{"compound": "monoclinic Tm2OS2", "space_group": "P21/c, monoclinic", "method": "DFT (r2SCAN)", "remark": "without LO-TO splitting", "top optical phonon [cm⁻¹]": 542}
{"compound": "triclinic Al11O15N", "space_group": "P1, triclinic", "method": "DFT (r2SCAN)", "remark": "without LO-TO splitting", "top optical phonon [cm⁻¹]": 935}
{"compound": "hexagonal Dy3WO6(BO3)", "space_group": "P63, hexagonal", "method": "DFT (r2SCAN)", "remark": "without LO-TO splitting", "top optical phonon [cm⁻¹]": 1346}
{"compound": "orthorhombic rubidium copper iodide (RbCu2I3)", "space_group": "Cmcm, orthorhombic", "method": "r2SCAN+rVV10", "remark": "without LO-TO splitting", "top optical phonon [cm⁻¹]": 178}
{"compound": "monoclinic potassium silver telluride (KAg3Te2)", "space_group": "C2/m, monoclinic", "method": "r2SCAN+rVV10", "remark": "has imaginary modes; without LO-TO splitting", "top optical phonon [cm⁻¹]": 160}
{"compound": "triclinic NaEu(C2O4)(SO3)·3H2O", "space_group": "P-1, triclinic", "method": "PBEsol+U", "remark": "without LO-TO splitting", "top optical phonon [cm⁻¹]": 3534}
{"compound": "CsKNaSb", "space_group": "P-3m1", "method": "r2SCAN+rVV10", "remark": "without LO-TO splitting", "top optical phonon [cm⁻¹]": 148}
{"compound": "rhombohedral Sr6YRh(BO3)6", "space_group": "R-3, rhombohedral", "method": "DFT (r2SCAN)", "remark": "without LO-TO splitting", "top optical phonon [cm⁻¹]": 1317}
{"compound": "trigonal Cs2PtTeO6", "space_group": "P-3m1, trigonal", "method": "DFT (r2SCAN)", "remark": "without LO-TO splitting", "top optical phonon [cm⁻¹]": 698}
{"compound": "cubic actinium zirconium oxide (Ac2Zr2O7)", "space_group": "Fd-3m, cubic", "method": "DFT (r2SCAN)", "remark": "without LO-TO splitting", "top optical phonon [cm⁻¹]": 709}
{"compound": "orthorhombic iron titanium oxide (Fe2TiO5)", "space_group": "Cmcm, orthorhombic", "method": "r2SCAN+U", "remark": "without LO-TO splitting", "top optical phonon [cm⁻¹]": 784}
{"compound": "tetragonal BaAgPS4", "space_group": "I-4, tetragonal", "method": "r2SCAN+rVV10", "remark": "has imaginary modes; without LO-TO splitting", "top optical phonon [cm⁻¹]": 535}